Simulation summary

We ran r2SCAN (our DFT code, four layers) on the O/Pt(111) system at an applied strain of -2% and found that its O adsorption energy at 1/4 ML coverage is -1.01 eV and its O adsorption energy (θ = 1/4 → 1/2 ML) is -0.554 eV. When atomic oxygen on the Li monolayer supported on Ir/Ag(111) at a strain of +2% is calculated with PET-MAD (a learned potential), the O adsorption energy at 1/4 ML coverage is -4.60 eV, the O adsorption energy (θ = 1/4 → 1/2 ML) is -3.45 eV, the differential Ead of O (θ from 1/2 to 1 ML) is -2.11 eV and the ω⊥ of adsorbed O at θ = 1/4 ML is 397 cm^-1. We ran BEEF-vdW (VASP, free layers: 2, layers: 4) on O* on the Ru(0001)-supported Os monolayer with +1.2% applied strain and found that its O adsorption energy at 1/4 ML coverage is -2.61 eV, its O adsorption energy (θ = 1/4 → 1/2 ML) is -2.08 eV, its work function at 1/4 ML relative to the clean surface is 0.05 eV and its ω⊥ of adsorbed O at θ = 1/4 ML is 493 cm^-1. We ran PET-MAD (a learned potential) on O* on the Ag(111)-supported Pt monolayer with -3% applied strain and found that its O adsorption energy at 1/4 ML coverage is -2.13 eV, its O adsorption energy (θ = 1/4 → 1/2 ML) is -1.24 eV, its differential Ead of O (θ from 1/2 to 1 ML) is 0.108 eV and its ω⊥ of adsorbed O at θ = 1/4 ML is 430 cm^-1. We ran PET-MAD (a learned potential) on oxygen adsorbed on a single atomic layer of ruthenium over silver on gold (111) and found that its O adsorption energy at 1/4 ML coverage is -5.05 eV, its O adsorption energy (θ = 1/4 → 1/2 ML) is -4.00 eV, its differential Ead of O (θ from 1/2 to 1 ML) is -3.36 eV and its ω⊥ of adsorbed O at θ = 1/4 ML is 334 cm^-1. When O* on +8%-strained Al_ML/Pt/Al(111) is calculated with PET-MAD (a learned potential), the O adsorption energy at 1/4 ML coverage is -5.53 eV, the O adsorption energy (θ = 1/4 → 1/2 ML) is -5.88 eV, the differential Ead of O (θ from 1/2 to 1 ML) is -6.85 eV and the ω⊥ of adsorbed O at θ = 1/4 ML is 339 cm^-1. We ran the mean of r2SCAN and BEEF-vdW on O/Ti(1 ML)/Au(111) and found that its O adsorption energy at 1/4 ML coverage is -6.32 eV, its work function at 1/4 ML relative to the clean surface is 0.14 eV and its energy change on swapping the surface and subsurface layers under oxygen is 2.1 eV atom⁻¹. When atomic oxygen on the Mg monolayer supported on Pt/Mo(110) at a strain of +5.8% is calculated with PET-MAD (a learned potential), the O adsorption energy at 1/4 ML coverage is -5.86 eV, the O adsorption energy (θ = 1/4 → 1/2 ML) is -5.72 eV, the differential Ead of O (θ from 1/2 to 1 ML) is -4.32 eV and the ω⊥ of adsorbed O at θ = 1/4 ML is 300 cm^-1. When oxygen on a monolayer of Al on W on Al(111) at +7% strain is calculated with PET-MAD (a learned potential), the O adsorption energy at 1/4 ML coverage is -5.32 eV, the O adsorption energy (θ = 1/4 → 1/2 ML) is -5.44 eV, the differential Ead of O (θ from 1/2 to 1 ML) is -6.23 eV and the ω⊥ of adsorbed O at θ = 1/4 ML is 294 cm^-1. When an oxygen adlayer on Tc(0001) is calculated with PET-MAD (a learned potential), the O adsorption energy at 1/4 ML coverage is -4.74 eV, the O adsorption energy (θ = 1/4 → 1/2 ML) is -4.41 eV, the differential Ead of O (θ from 1/2 to 1 ML) is -4.00 eV and the ω⊥ of adsorbed O at θ = 1/4 ML is 517 cm^-1. When oxygen on a monolayer of Pt on Ir on Pt(111) at -2.5% strain is calculated with the mean of r2SCAN and BEEF-vdW, the O adsorption energy at 1/4 ML coverage is -0.793 eV, the O adsorption energy (θ = 1/4 → 1/2 ML) is -0.21 eV, the differential Ead of O (θ from 1/2 to 1 ML) is 0.796 eV, the ω⊥ of adsorbed O at θ = 1/4 ML is 473 cm^-1 and the energy change on swapping the surface and subsurface layers under oxygen is -0.25 eV atom⁻¹. We ran PET-MAD (a learned potential) on O* on +2%-strained Al_ML/Ru/Al(111) and found that its O adsorption energy at 1/4 ML coverage is -5.47 eV, its O adsorption energy (θ = 1/4 → 1/2 ML) is -5.70 eV, its differential Ead of O (θ from 1/2 to 1 ML) is -6.15 eV and its ω⊥ of adsorbed O at θ = 1/4 ML is 352 cm^-1. When an oxygen adlayer on Nb(110) is calculated with the mean of r2SCAN and BEEF-vdW, the O adsorption energy at 1/4 ML coverage is -4.78 eV, the O adsorption energy (θ = 1/4 → 1/2 ML) is -4.58 eV, the differential Ead of O (θ from 1/2 to 1 ML) is -3.86 eV, the work function at 1/4 ML relative to the clean surface is -0.082 eV, the ω⊥ of adsorbed O at θ = 1/4 ML is 465 cm^-1 and the energy change on swapping the surface and subsurface layers under oxygen is 0.00 eV atom⁻¹. When the O/Ir(111) system at an applied strain of -1.3% is calculated with BEEF-vdW (VASP), the O adsorption energy at 1/4 ML coverage is -1.39 eV, the O adsorption energy (θ = 1/4 → 1/2 ML) is -1.07 eV, the differential Ead of O (θ from 1/2 to 1 ML) is -0.0664 eV, the work function at 1/4 ML relative to the clean surface is 0.56 eV and the ω⊥ of adsorbed O at θ = 1/4 ML is 476 cm^-1. We ran the mean of r2SCAN and BEEF-vdW on the O/Rh(111) system at an applied strain of -0.5% and found that its O adsorption energy at 1/4 ML coverage is -1.92 eV, its O adsorption energy (θ = 1/4 → 1/2 ML) is -1.54 eV, its differential Ead of O (θ from 1/2 to 1 ML) is -0.565 eV, its work function at 1/4 ML relative to the clean surface is 0.66 eV, its ω⊥ of adsorbed O at θ = 1/4 ML is 478 cm^-1 and its energy change on swapping the surface and subsurface layers under oxygen is 0.00 eV atom⁻¹. We ran r2SCAN (our DFT code, free layers: 2, k points: 12, layers: 4) on the O/Ag(111) system at an applied strain of +7.5% and found that its O adsorption energy at 1/4 ML coverage is -0.927 eV and its work function at 1/4 ML relative to the clean surface is 0.95 eV. We ran r2SCAN (our DFT code, four layers) on the O/Pd(111) system at an applied strain of +0.6% and found that its O adsorption energy at 1/4 ML coverage is -1.62 eV and its O adsorption energy (θ = 1/4 → 1/2 ML) is -0.832 eV. When atomic oxygen on the Re monolayer supported on Ru/Pt(111) at a strain of +1.5% is calculated with r2SCAN (VASP, free layers: 2, layers: 4), the O adsorption energy at 1/4 ML coverage is -3.86 eV and the O adsorption energy (θ = 1/4 → 1/2 ML) is -3.72 eV. When O* on the W(110)-supported Tc monolayer with +3% applied strain is calculated with PET-MAD (a learned potential), the O adsorption energy at 1/4 ML coverage is -4.35 eV, the O adsorption energy (θ = 1/4 → 1/2 ML) is -4.18 eV, the differential Ead of O (θ from 1/2 to 1 ML) is -3.67 eV and the ω⊥ of adsorbed O at θ = 1/4 ML is 407 cm^-1. When oxygen on a monolayer of Mg on Au(111) at +2% strain is calculated with PET-MAD (a learned potential), the O adsorption energy at 1/4 ML coverage is -5.20 eV, the O adsorption energy (θ = 1/4 → 1/2 ML) is -5.20 eV, the differential Ead of O (θ from 1/2 to 1 ML) is -4.10 eV and the ω⊥ of adsorbed O at θ = 1/4 ML is 365 cm^-1. We ran the mean of r2SCAN and BEEF-vdW on oxygen on two atomic layers of iridium supported on the (0001) face of osmium (strain +2%) and found that its O adsorption energy at 1/4 ML coverage is -1.93 eV, its ω⊥ of adsorbed O at θ = 1/4 ML is 458 cm^-1 and its energy change on swapping the surface and subsurface layers under oxygen is 0.00 eV atom⁻¹. We ran HSE06 (VASP) on O* on the Os(0001)-supported Re monolayer with +2% applied strain and found that its O adsorption energy at 1/4 ML coverage is -3.62 eV and its work function at 1/4 ML relative to the clean surface is 0.11 eV. When oxygen on a monolayer of Be on Co on Be(0001) at +10% strain is calculated with PET-MAD (a learned potential), the O adsorption energy at 1/4 ML coverage is -5.82 eV, the O adsorption energy (θ = 1/4 → 1/2 ML) is -5.87 eV, the differential Ead of O (θ from 1/2 to 1 ML) is -5.80 eV and the ω⊥ of adsorbed O at θ = 1/4 ML is 447 cm^-1. We ran PET-MAD (a learned potential) on oxygen on a monolayer of Al on Ti on Al(111) at +7% strain and found that its O adsorption energy at 1/4 ML coverage is -5.48 eV, its O adsorption energy (θ = 1/4 → 1/2 ML) is -5.80 eV, its differential Ead of O (θ from 1/2 to 1 ML) is -6.32 eV and its ω⊥ of adsorbed O at θ = 1/4 ML is 273 cm^-1.